DFT results

| Crystal | Space group | System | Functional | Remark | Result | measured |
|---|---|---|---|---|---|---|
| tetragonal Cs2PbGe | P-42c, tetragonal | - | HSE06 | - | computed minimum direct band gap 1.30 eV; computed fundamental gap including spin–orbit effects 1.14 eV | - |
| tetragonal V11ReSi4 | I-42m, tetragonal | - | r2SCAN | - | K0 219 GPa | - |
| triclinic FeAlV2O8 | P-1, triclinic | - | r2SCAN+U | - | largest local moment 3.93 Bohr magnetons; magnetic polarization J 0.00 T; magnetic energy difference ΔE = E_other − EFM (lowest-energy other order) -7 meV per magnetic atom | - |
| orthorhombic FeAlF5 | Cmcm, orthorhombic | - | r2SCAN+U | - | formation energy -3.29 eV per atom | - |
| tetragonal Pd5BH4 | I4/m, tetragonal | - | r2SCAN | - | density 9.76 g cm⁻³; decomposition energy ΔEd (compound minus competing phases) 69 meV/atom; cohesive energy Ec 3.68 eV per atom; DOS at the Fermi level 0.20 per eV per atom | - |
| orthorhombic NH4GeBO4 | Pna21, orthorhombic | - | r2SCAN | - | density 3.10 g cm⁻³; decomposition energy ΔEd (compound minus competing phases) 0 meV/atom; cohesive energy Ec 4.60 eV per atom | - |
| monoclinic Hg2SnS2Br2 | P21/c, monoclinic | - | r2SCAN+rVV10 | - | density 6.34 g cm⁻³; decomposition energy ΔEd (compound minus competing phases) 8 meV/atom; cohesive energy Ec 2.51 eV per atom | - |
| Mg2CdO3 | P-3m1 | (10-12) surface | r2SCAN | - | surface energy 0.88 J/m² | - |
| Y2Mg2Zn15 | R-3m | - | r2SCAN | - | line resistivity at 8 nm linewidth and 300 K (square cross-section, r2SCAN with any spin-orbit coupling correction) 35.9 μΩ cm; τ_Drude (300 K, r2SCAN, SOC-corrected where applicable) 14.7 fs; Ziman resistivity ρe-ph at T = 77 K (r²SCAN plus SOC correction, if any) 3.11 μΩ cm; r²SCAN intraband plasma frequency with spin-orbit coupling correction, if any 4.32 eV; temperature coefficient of the phonon-limited resistivity at 300 K (r2SCAN, with any spin-orbit correction) 0.355 % per K; resistivity anisotropy ρ_max/ρ_min (r2SCAN, with any spin-orbit correction) 1.20 | - |
| 3C-SiC | F-43m | - | HSE06 | - | formation energy -0.28 eV per atom | formation enthalpy -65.3 kJ/mol (β, cubic, 298 K) |
| monoclinic Ni2Sc8N8H | C2/m, monoclinic | - | r2SCAN | - | formation energy -1.79 eV per atom | - |
| orthorhombic AgSn2SbTe2Se2 | Cmmm, orthorhombic | (401) facet | r2SCAN+rVV10 | - | surface energy 0.37 J/m² | - |
| trigonal Ba3Sc2IrO9 | P-3m1, trigonal | - | r2SCAN | - | formation energy -2.86 eV per atom | - |
| cubic Rb2Sn2S3 | I213, cubic | - | PBEsol, with HSE06's band energies | - | τm (holes) 19 fs; μp along the axis of maximum hole mobility, from full matrix elements 68 cm²/Vs; absolute value of the Seebeck coefficient S at p = 10¹⁸ cm⁻³ (p-type, same model) 350 μV/K; hole DOS effective mass from the HSE06 band structure 0.45 mₑ; product of the electron mobility and the 3/2 power of the relative DOS effective mass 32 cm²/Vs; hole mobility weighted by the density-of-states effective mass to the power 3/2 21 cm²/Vs | - |
| hexagonal CaCu2Au3 | P6/mmm, hexagonal | - | r2SCAN | - | volume 18.4 Å^3/atom | - |
| orthorhombic NaLi3Be2F8 | Pmma, orthorhombic | (001) facet | r2SCAN | - | surface energy 0.34 J/m² | - |
| tetragonal MgNiO2 | P4/mmm, tetragonal | temperature: 300 | Boltzmann equation in the hybrid HSE06 | - | HSE06-BTE average phonon linewidth normalized by frequency at 300 K 1.13 %; relative coherence contribution to the lattice thermal conductivity at 300 K (BTE, HSE06) 0.66 % | - |
| rhombohedral La2Mg14Ga3 | R-3m, rhombohedral | - | r2SCAN | - | magnetization M 0.00 μ_B/atom | - |
| monoclinic Dy6ReO12 | P21/c, monoclinic | - | r2SCAN | without scattering by spins | phononic thermal conductivity κph parallel to the crystallographic a axis at 300 K from the BTE at the r2SCAN level 3.52 W m-1 K-1; lattice thermal cond. κ_latt ∥ b (T = 300 K, r2SCAN, Boltzmann eq.) 4.43 W m-1 K-1; lattice thermal conductivity κL in the c direction at 300 K from the phonon BTE with the r2SCAN functional 3.24 W m-1 K-1; directionally averaged lattice thermal conductivity κl at 300 K for a monoisotopic composition (Peierls–Boltzmann equation, r2SCAN) 3.68 W m-1 K-1; highest principal lattice thermal conductivity (LTC) at 300 K from an r2SCAN phonon BTE calculation 4.43 W m-1 K-1 | - |
| trigonal LaDyO3 | P3m1, trigonal | - | r2SCAN | - | formation energy -3.75 eV per atom | - |
| rhombohedral Mg3V2O8 | R-3m, rhombohedral | - | r2SCAN | - | phononic thermal conductivity κph parallel to the crystallographic a axis at 300 K from the BTE at the r2SCAN level 8.70 W m-1 K-1; lattice thermal cond. κ_latt ∥ b (T = 300 K, r2SCAN, Boltzmann eq.) 8.70 W m-1 K-1; lattice thermal conductivity κL in the c direction at 300 K from the phonon BTE with the r2SCAN functional 10.27 W m-1 K-1; Λ50 at 300 K (phonon BTE, r2SCAN) 32.1 nm; directionally averaged lattice thermal conductivity κl at 300 K for a monoisotopic composition (Peierls–Boltzmann equation, r2SCAN) 9.30 W m-1 K-1; four-phonon scattering fraction for heat-carrying modes at 300 K from the Boltzmann transport equation with r2SCAN 4.9 % | - |
| rhombohedral MgSi2H2Br2 | R-3m, rhombohedral | temperature: 300 | r2SCAN+rVV10 | - | lattice thermal conductivity along the most conductive direction at 300 K (dispersion-corrected r2SCAN) 6.2 W m-1 K-1; directionally averaged lattice thermal conductivity κl at 300 K for a monoisotopic composition (Peierls–Boltzmann equation, r2SCAN) 4.50 W m-1 K-1; four-phonon scattering fraction for heat-carrying modes at 300 K from the Boltzmann transport equation with r2SCAN 23.0 %; Λ50 at 300 K (phonon BTE, r2SCAN) 12.9 nm | - |
| monoclinic Sr3Cu4O8 | P21/c, monoclinic | - | r2SCAN+U | - | K0 95 GPa | - |
| tetragonal Ag2HgGeS4 | I-42m, tetragonal | - | r2SCAN | - | formation energy -0.29 eV per atom | - |
| orthorhombic Na3Pd | Pnma, orthorhombic | - | the RPA on formation and cohesion (on r2SCAN's orbitals) | - | RPA-calculated E_form -0.04 eV per atom; E_coh (RPA) 1.69 eV per atom | - |
| tetragonal Ba2SrOs3Ir3B6 | I-4m2, tetragonal | - | r2SCAN | - | formation energy -0.45 eV per atom | - |
| Mg8Ni3Mn2O13 | P-1 | - | r2SCAN+U | - | K0 175 GPa | - |
| NiO | Fm-3m | temperature: 300, grain: 20 | Boltzmann equation in PBEsol | - | mean frequency-normalised phonon broadening at 300 K from Boltzmann transport with the PBEsol functional 2.05 %; fraction of lattice thermal conductivity due to wave-like tunneling at 300 K from the Boltzmann transport equation with PBEsol 1.33 % | - |
| β-BeI2 | - | (111) facet | r2SCAN+rVV10 | perhaps lowered by a distortion | surface energy 0.25 J/m² | - |
| KBaCuO3 | Pbca | - | r2SCAN+U | - | K0 50 GPa | - |
| tetragonal Li2BaS2 | I4/mmm, tetragonal | temperature: 300 | Boltzmann equation in PET-MAD, on a structure that the potential relaxed and DFT didn't | - | coherence (tunnelling) conductivity normalised to total κL at 300 K (BTE, MLIP force constants) 3.34 %; 4-phonon scattering normalised by total scattering for heat-transporting modes at 300 K (phonon Boltzmann equation, MLFF) 18.4 %; phonon mean free path at 50% cumulative lattice thermal conductivity at 300 K (BTE, machine-learning potential) 14.1 nm; a-axis lattice thermal conductivity at 300 K (BTE, machine-learned potential) 4.87 W m-1 K-1; lattice thermal conductivity along the b axis at 300 K from the Boltzmann transport equation with a machine-learning potential 4.87 W m-1 K-1; MLIP-based BTE lattice thermal conductivity along c at 300 K 3.37 W m-1 K-1 | - |
| trigonal Y3AgCuAuTe6 | P3m1, trigonal | - | AMSET without the carriers' screening of phonons (r2SCAN's bands fitted to HSE06's, with spin-orbit coupling) | - | p-type carrier mobility at 900 K computed with AMSET 19 cm²/Vs; maximum p-type power factor at 900 K from AMSET 8.1 μW/(cm K²); AMSET thermopower at 900 K for 10¹⁹ cm⁻³ hole doping 299 μV/K; maximum p-type thermoelectric figure of merit at 900 K (assumed κL) 0.36; AMSET hole mobility along the second-best axis at 900 K 26 cm²/Vs; intrinsic hole–polar-phonon scattering rate at 900 K 181.0 per ps | - |